DFT results

Compound, Space group, Method, Remark, Result
Au₃Ca₂Ga, No. 8, PET-OMat-S (machine-learned potential), -, shear modulus (Hill average) 19.13 GPa; Young's modulus (Hill average) 52.02 GPa; Poisson's ratio (Hill average) 0.360; longitudinal speed of sound in a polycrystal 3.089 km/s; transverse speed of sound in a polycrystal 1.446 km/s; elastic Debye temperature 171.9 K
TlCdRhCl6, P312, DFT-PBEsol, -, shear modulus (Hill average) 7.99 GPa; Young's modulus (Hill average) 21.39 GPa; elastic constant C11 43.21 GPa; elastic constant C12 24.85 GPa; elastic constant C13 15.15 GPa
Ni3SbSn2, P6/mmm, SevenNet-l3i5 (machine-learned potential), -, shear modulus (Hill average) 29.63 GPa; Young's modulus (Hill average) 81.43 GPa; elastic constant C11 150.1 GPa; elastic constant C12 96.69 GPa; elastic constant C13 77.93 GPa; elastic constant C33 164.6 GPa
CoTiZn, No. 63, MACE-MPA-0 (machine-learned potential), -, shear modulus (Hill average) 58.37 GPa; Young's modulus (Hill average) 155.5 GPa; Poisson's ratio (Hill average) 0.332; longitudinal speed of sound in a polycrystal 5.747 km/s; transverse speed of sound in a polycrystal 2.883 km/s; elastic Debye temperature 403.6 K
BaPt2Au4, I4/mmm, MACE-MPA-0 (machine-learned potential), -, shear modulus (Hill average) 31.27 GPa; Young's modulus (Hill average) 85.95 GPa; elastic constant C11 143.5 GPa; elastic constant C12 116.1 GPa; elastic constant C13 76.01 GPa; elastic constant C33 203.0 GPa
CSi₂Ti₆, No. 123, PET-MAD-S 1.6 (machine-learned potential), -, shear modulus (Hill average) 65.66 GPa; Young's modulus (Hill average) 169.7 GPa; elastic constant C11 238.6 GPa; elastic constant C12 105.9 GPa; elastic constant C13 94.65 GPa; elastic constant C33 176.1 GPa
AuS₂V, No. 166, SevenNet-l3i5 (machine-learned potential), -, shear modulus (Hill average) 25.34 GPa; Young's modulus (Hill average) 68.38 GPa; elastic constant C11 83.76 GPa; elastic constant C12 50.11 GPa; elastic constant C13 54.39 GPa; elastic constant C33 280.9 GPa
AgCoSc₂, No. 123, PET-OMat-S (machine-learned potential), doubtful: it relaxed to a cell whose proportions differ from the given one's by over 8%, shear modulus (Hill average) 37.21 GPa; Young's modulus (Hill average) 97.12 GPa; elastic constant C11 138.9 GPa; elastic constant C12 51.07 GPa; elastic constant C13 63.73 GPa; elastic constant C33 113.3 GPa
AgCaCuY, No. 216, MACE-MPA-0 (machine-learned potential), -, shear modulus (Hill average) 25.66 GPa; Young's modulus (Hill average) 65.76 GPa; elastic constant C11 84.20 GPa; elastic constant C12 33.13 GPa; elastic constant C44 25.74 GPa; Poisson's ratio (Hill average) 0.281
BeCdS₂SeZn, No. 4, PET-OMAD-S (machine-learned potential), -, shear modulus (Hill average) 31.66 GPa; Young's modulus (Hill average) 82.70 GPa; highest zone-centre vibration of the computed cell 549.3 cm⁻¹; energy of mixing from Be2CdS2Se and Zn2CdS2Se in the Cmc21 structure 2.410 meV/atom; Poisson's ratio (Hill average) 0.306; longitudinal speed of sound in a polycrystal 4.952 km/s
CaGeMg, No. 62, DFT-r2SCAN, -, shear modulus (Hill average) 43.30 GPa; Young's modulus (Hill average) 101.6 GPa; Poisson's ratio (Hill average) 0.173; longitudinal speed of sound in a polycrystal 5.775 km/s; transverse speed of sound in a polycrystal 3.631 km/s
Nb₃Pt₂V₃, No. 25, MACE-MPA-0 (machine-learned potential), -, shear modulus (Hill average) 76.47 GPa; Young's modulus (Hill average) 204.9 GPa; Poisson's ratio (Hill average) 0.340; longitudinal speed of sound in a polycrystal 5.415 km/s; transverse speed of sound in a polycrystal 2.667 km/s; elastic Debye temperature 354.8 K
Pd2InAl, P4/mmm, MACE-MPA-0 (machine-learned potential), -, shear modulus (Hill average) 34.36 GPa; Young's modulus (Hill average) 94.11 GPa; elastic constant C11 154.7 GPa; elastic constant C12 106.8 GPa; elastic constant C13 102.4 GPa; elastic constant C33 149.5 GPa
Ti4Mo3Ir, Pmmm, MACE-MPA-0 (machine-learned potential), -, shear modulus (Hill average) 47.03 GPa; Young's modulus (Hill average) 128.6 GPa; Poisson's ratio (Hill average) 0.367; longitudinal speed of sound in a polycrystal 5.002 km/s; transverse speed of sound in a polycrystal 2.291 km/s; elastic Debye temperature 307.9 K
GaPPt₂Zr₂, No. 122, PET-OMat-S (machine-learned potential), -, shear modulus (Hill average) 50.69 GPa; Young's modulus (Hill average) 135.7 GPa; elastic constant C11 194.9 GPa; elastic constant C12 114.8 GPa; elastic constant C13 113.3 GPa; elastic constant C33 191.7 GPa
SnB2TiO6, R-3, MACE-MPA-0 (machine-learned potential), -, shear modulus (Hill average) 44.40 GPa; Young's modulus (Hill average) 117.8 GPa; elastic constant C11 254.1 GPa; elastic constant C12 90.72 GPa; elastic constant C13 78.00 GPa; elastic constant C33 112.8 GPa